Computed values

We ran r2SCAN on CuAg2SiSTe3 (space group Cm) and found that its heat of formation is -0.17 eV atom⁻¹.

We ran PBEsol on ordered Hg0.6Cd0.4S (space group R-3m) and found that its volume is 20.2 Å³ per atom.

We ran r2SCAN+rVV10 on HfSeTe (space group P3m1) and found that its stiffness matrix element C44 is 11.47 GPa and its Poisson's ratio from the Hill-averaged bulk and shear moduli is 0.211.

We ran HLE17 on CsBrF2 (space group R-3m) (at the lattice parameters of CsClF2) (remark: doubtful) and found that its harmonic mean of the directional hole effective masses is 5.286 m_0.

When NbTaSe (space group I4mm) is calculated with HSE06+D3(BJ) (remark: doubtful: it includes the strain energy of another functional's geometry), the total energy with respect to the P4mm configuration with 54% unlike-atom pairs is -15.32 meV per atom.

When C3H5N3O8 (space group Cmc21) (-1.5% biaxial strain in (001), no Poisson relaxation) is calculated with rVV10 (remark: doubtful), the average electron effective mass is 6.33 m_0.

When Fe2Y4Cd3 (space group P2/m) (ferromagnetic (010) sheets with alternating magnetization) is calculated with vdW-DF-cx, the net magnetization is 0.00 μB per atom.

When UCs2O4 (space group I4/mmm) is calculated with r2SCAN+D3(BJ), the lowest ω_opt(Γ) (< 0 if imaginary) is 68.81 cm-1, the mean high-frequency relative permittivity is 3.842, the long-wavelength refractive index n∞ averaged over polarisation directions is 1.960 and the birefringence (ne − no) is -0.197.

When TaCo2Al (space group Fm-3m) (-0.5% biaxial strain in the (001) plane) is calculated with PBEsol, the computed band gap is 0.00 eV.

When CoAl6 (space group R-3m) (spins alternating (11-20) planes) is calculated with PBEsol, the mass density is 3.507 g cm⁻³ and the average nearest-neighbour interatomic distance is 2.637 Å.

We ran PBEsol on Ta2Mo5 (space group R-3m) (-2% biaxial strain in the (10-10) plane) and found that its D(E) averaged from about 0.2 eV below to about 0.2 eV above EF is 0.462 states/eV per atom, its strain energy is 17.24 meV per atom and its average in-plane normal stress (+ tensile, − compressive) is -8.593 GPa.

We ran LAK on Sc2TiIn (space group P4/mmm) and found that its volume is 22.7 Å³ per atom.

When ordered Ba0.5Sr0.5MgIn3 (space group C222) ((001) in-plane biaxial strain of -4.5%) is calculated with HSE06, the D(E) averaged from about 0.2 eV below to about 0.2 eV above EF is 0.286 states/eV per atom, the strain energy is 35.85 meV per atom and the average in-plane normal stress (+ tensile, − compressive) is -4.692 GPa.

We ran BEEF-vdW on AuNi3Hf4 (space group Pm) and found that its D(E) averaged from about 0.2 eV below to about 0.2 eV above EF is 0.725 states/eV per atom.

When ordered GeTe0.5S1.5 (space group C2) (under uniaxial strain of +1% in the [010] direction) is calculated with HSEsol, the computed band gap is 2.56 eV.

We ran PBEsol on AlWS4 (space group Pmmm) and found that its D(E) averaged from about 0.4 eV below to about 0.4 eV above EF is 0.419 states/eV per atom.

When Cl (space group Cmce) (at 6 GPa) is calculated with RS-DDH, the computed direct band gap is 4.541 eV.

When Ag2Au (space group Immm) is calculated with r2SCAN, the volume is 17.4 Å³ per atom.

We ran PBEsol on IrAsO4 (space group C2/c) and found that its volume is 11.7 Å³ per atom.

We ran LDA on 1T-VTe2 ((0001) in-plane biaxial strain of +1.5%) (remark: doubtful) and found that its strain energy is 3.805 meV per atom and its average in-plane normal stress (+ tensile, − compressive) is 1.919 GPa.

When ordered Si0.5Ge0.375Sn0.125 (space group Amm2) (at 4 GPa) is calculated with r2SCAN, the volume is 21.7 Å³ per atom.

When Ba2IrRhTa2F2 (space group P-4m2) is calculated with rev-vdW-DF2, the D(E) averaged from about 0.2 eV below to about 0.2 eV above EF is 0.814 states/eV per atom.

When FeNaF6 (space group R-3) is calculated with HSE06 (remark: doubtful), the average electron effective mass is 1.93 m_0.

When GeC (space group R3m) (on the lattice of SiC) is calculated with PBEsol, the computed band gap is 2.02 eV.